First-principles data

With HSE06 (relaxed in HSE06), we obtain for the Cl_O defect in a-In-Ga-Zn-O with a cation ratio of In:Ga:Zn = 3:2:1 (parent site O, CN = 4: Ga (1.97 Å), In (2.12, 2.19, 2.22 Å)) (remark: a learned potential made the glass; not checked against measurements; one site in one model) a reaction energy of filling the O vacancy (negative if favourable) (from ½Cl2, charge 0 when empty and +1 when filled, Fermi level at the conduction band minimum) of -1.55 eV and a reaction energy of filling the O vacancy (negative if favourable) (from ½Cl2, charge +2 when empty and +1 when filled, Fermi level at the conduction band minimum) of -1.50 eV.
With HSE06 (relaxed in HSE06), we obtain for N on O's site in amorphous In-Ga-Zn oxide (In:Ga:Zn = 1:4:1) (at an O site originally bonded to Ga at 1.81 Å, Ga at 1.87 Å, Zn at 1.94 Å) (remark: a learned potential made the glass; not checked against measurements, and a related check on crystals missed; one site in one model) a reaction energy of filling the O vacancy (negative if favourable) (from ½N2, charge 0 when empty and -1 when filled, Fermi level at the conduction band minimum) of -0.06 eV and a reaction energy of filling the O vacancy (negative if favourable) (from ½N2, charge +2 when empty and -1 when filled, Fermi level at the conduction band minimum) of -0.70 eV.
Calculations on the F_O defect in a-In-Ga-Zn-O with a cation ratio of In:Ga:Zn = 1:2:1 (O site originally coordinated by two Ga at 1.84 and 1.87 Å and one Zn at 2.33 Å) with DFT-r2SCAN (remark: a learned potential made the glass; not checked against measurements; one site in one model) yield a reaction energy of filling the O vacancy (negative if favourable) (from ½F2, charge 0 when empty and +1 when filled, Fermi level at the conduction band minimum) of -4.92 eV and a reaction energy of filling the O vacancy (negative if favourable) (from ½F2, charge +2 when empty and +1 when filled, Fermi level at the conduction band minimum) of -4.65 eV.
With HSE06 (relaxed in HSE06), we obtain for Cl on O's site in amorphous In-Ga-Zn oxide (In:Ga:Zn = 5:1:6) (at an O site originally bonded to Zn at 1.91 Å, Zn at 1.93 Å, Zn at 1.94 Å, Zn at 1.98 Å) (remark: a learned potential made the glass; not checked against measurements; one site in one model) a reaction energy of filling the O vacancy (negative if favourable) (from ½Cl2, charge 0 when empty and +1 when filled, Fermi level at the conduction band minimum) of -1.57 eV and a reaction energy of filling the O vacancy (negative if favourable) (from ½Cl2, charge +2 when empty and +1 when filled, Fermi level at the conduction band minimum) of -1.82 eV.
Calculations on a single F-for-O substitution in amorphous-phase Ga2O3 (on the site of a host O formerly bound to Ga (1.86 Å), Ga (1.94 Å), Ga (2.05 Å) and Ga (2.08 Å)) with DD-PBE0 (remark: a learned potential made the glass; not checked against measurements; one site in one model; a lower form of another sort isn't counted) yield a reaction energy of filling the O vacancy (negative if favourable) (from ½F2, charge 0 when empty and +1 when filled, Fermi level at the conduction band minimum) of -2.83 eV and a reaction energy of filling the O vacancy (negative if favourable) (from ½F2, charge +2 when empty and +1 when filled, Fermi level at the conduction band minimum) of -4.97 eV.
Calculations on F_O in amorphous In-Ga oxide (In:Ga = 1:5) (O site originally coordinated by two Ga at 1.82 and 1.85 Å and one In at 2.13 Å) with DD-PBE0 (remark: a learned potential made the glass; not checked against measurements; one site in one model) yield a reaction energy of filling the O vacancy (negative if favourable) (from ½F2, charge 0 when empty and +1 when filled, Fermi level at the conduction band minimum) of -3.55 eV and a reaction energy of filling the O vacancy (negative if favourable) (from ½F2, charge +2 when empty and +1 when filled, Fermi level at the conduction band minimum) of -6.39 eV.
With DD-PBE0, we obtain for F_O in amorphous In-Zn oxide (In:Zn = 5:1) (O site originally coordinated by three In atoms at 2.04, 2.11 and 2.15 Å) (remark: a learned potential made the glass; not checked against measurements; one site in one model) a reaction energy of filling the O vacancy (negative if favourable) (from ½F2, charge 0 when empty and +1 when filled, Fermi level at the conduction band minimum) of -4.53 eV and a reaction energy of filling the O vacancy (negative if favourable) (from ½F2, charge +2 when empty and +1 when filled, Fermi level at the conduction band minimum) of -4.52 eV.
Calculations on Cl_O in low-density a-InGaZnO4 (5.53 g/cm³) (O site, original bond lengths Zn–O 2.07 Å, In–O 2.09 Å, In–O 2.15 Å, Zn–O 2.17 Å) with HSE06 (relaxed in HSE06) (remark: a learned potential made the glass; not checked against measurements; one site in one model) yield a reaction energy of filling the O vacancy (negative if favourable) (from ½Cl2, charge 0 when empty and +1 when filled, Fermi level at the conduction band minimum) of -1.44 eV and a reaction energy of filling the O vacancy (negative if favourable) (from ½Cl2, charge +2 when empty and +1 when filled, Fermi level at the conduction band minimum) of -1.81 eV.